First-principles data

ordered CdS$_{0.5}$Se$_{0.5}$ in No. 115 | DFT-LDA | lowest zone-centre optic mode frequency (negative when imaginary): 47.32 cm^-1
ordered Zr$_{0.5}$Ti$_{0.5}$SSe in No. 156 | optB88-vdW | lowest zone-centre optic mode frequency (negative when imaginary): -48.81 cm^-1
SrSi$_2$ in No. 213, (111)-plane biaxial strain: -1.5% | PET-OMat-S (machine-learned potential) | lowest zone-centre optic mode frequency (negative when imaginary): 81.39 cm^-1
Al$_5$NP$_2$As$_2$ in No. 160 | MACE-MPA-0 (machine-learned potential) | lowest zone-centre optic mode frequency (negative when imaginary): 54.66 cm^-1
Al4SeS3 in Pm | PET-MAD-S 1.6 (machine-learned potential) | lowest zone-centre optic mode frequency (negative when imaginary): 69.47 cm^-1
K$_3$PS$_2$Se$_2$ in No. 42 | PET-OMAD-S (machine-learned potential) | lowest zone-centre optic mode frequency (negative when imaginary): 55.54 cm^-1
AuO$_2$ in No. 63 | PBE+D3(BJ) | lowest zone-centre optic mode frequency (negative when imaginary): 45.55 cm^-1
Ta12Pt2AgAl in P2/m | MACE-MPA-0 (machine-learned potential) | lowest zone-centre optic mode frequency (negative when imaginary): 55.40 cm^-1
TiSe$_2$O$_6$ in No. 14, (100)-plane biaxial strain: -1.5% | SevenNet-0 (machine-learned potential) | lowest zone-centre optic mode frequency (negative when imaginary): 39.33 cm^-1
α-SnO in P4/nmm | revPBE+D3(BJ) | lowest zone-centre optic mode frequency (negative when imaginary): 105.8 cm^-1
hexagonal LaBr$_3$ | GGA-PBEsol | lowest zone-centre optic mode frequency (negative when imaginary): 73.12 cm^-1 | orientationally averaged electronic relative permittivity ε$_r$,∞: 4.640 | long-wavelength index of refraction (isotropic average): 2.154 | double refraction (n$_e$ − n$_o$): 0.104; vs experiment: LaBr3 (P63/m): refractive index = 2.05 (Ce-doped)
NbW$_3$ in No. 225 | r2SCAN meta-GGA | lowest zone-centre optic mode frequency (negative when imaginary): 172.1 cm^-1
TiTa$_2$W$_2$Cr in No. 12 | GGA-PBEsol | lowest zone-centre optic mode frequency (negative when imaginary): 116.8 cm^-1
CdTe, (001)-plane biaxial strain: -3% | GGA-PBEsol | lowest zone-centre optic mode frequency (negative when imaginary): 144.3 cm^-1
MoN in No. 194, (0001) in-plane biaxial strain of -2.4%, no out-of-plane cell relaxation | GGA-PBEsol | lowest zone-centre optic mode frequency (negative when imaginary): 126.7 cm^-1
HfNbN$_2$ in No. 187 | PET-OMAD-S (machine-learned potential) | lowest zone-centre optic mode frequency (negative when imaginary): 136.3 cm^-1